Computed values

Al3 In1 La4 Se8 in Cm by HSE06 -> ⟨dNN⟩ for In 2.620 Å, ⟨dNN⟩ for Al 2.458 Å
P2 Rh2 Sr1 in P3221, neutral rhodium vacancy defect (VRh) (site 1 of 2), 30 atoms/cell by r2SCAN -> theoretical energy of the lowest unoccupied state relative to the highest occupied state 0.000 eV
La2 N2 S2 Ti1 in I4/mmm by OFR2 -> theoretical band-gap energy 0.48 eV
Ga1 P1 in P42/mnm, (001)-oriented surface, 3.8 Å thick layer by PBEsol -> ionization potential (IP) 5.88 eV; vs measured: Ga1 P1 (F-43m): ionisation energy = 6.01 eV
Ge4 Mg1 Pd3 Sr2 in P-4m2, neutral antisite magnesium on the palladium sublattice (MgPd) (5-fold site), 30-atom supercell, elemental reference states by HSE06 (remark: doubtful: it includes the strain energy of another functional's geometry) -> energy of formation 1.33 eV
Ag2 Sr1 Te2 in P-3m1, (11-20)-oriented surface, 6.9 Å thick layer by HSE06 -> theoretical band-gap energy 1.96 eV
chalcopyrite CuInS2, zirconium incorporated on the copper sublattice (ZrCu), 1/8 substitution by r2SCAN -> ΔE_sub 0.70 eV
TiSnPtSe6 in P312 by r2SCAN+rVV10 -> theoretical band-gap energy 0.39 eV
Cd4 Fe1 O1 Se4 in I-4, (100)-oriented surface, 18.1 Å thick layer by r2SCAN+rVV10 (remark: doubtful: it includes the strain energy of another functional's geometry) -> surface energy σ 0.77 J/m2
Co2 Ge1 in Pnma by PBEsol -> E_form -0.21 eV atom⁻¹
TaVB3 in Cmcm, neutral B-on-V antisite, 50-atom cell, from the pure elements by PET-MAD-S 1.6 (machine-learned potential) -> energy of formation 5.05 eV
L12 UAl3, neutral aluminum vacancy defect (VAl), 32 atoms/cell by PBEsol -> density of states N(E) averaged over approximately EF ± 0.4 eV 1.516 states/eV per atom, cell spin magnetic moment 0.000 μB, max. atomic spin moment ms 1.938 μB
Br1 Rh1 Te1 in P3m1, sheet, 2-layer-thick film by MGGAC (remark: doubtful) -> ionization potential (IP) 5.37 eV
Ga1 Mg1 Nb1 Os1 in F-43m, (110)-oriented surface, 19.9 Å thick layer by LDA -> vacuum work function 4.37 eV
Cr1 Mo1 P4 in Cm by PBEsol -> density of states N(E) averaged over approximately EF ± 0.4 eV 0.309 states/eV per atom
Br5 In1 K4 in I4/m, (001)-oriented surface, 9.8 Å thick layer by r2SCAN+D4 -> surface energy σ 0.16 J/m2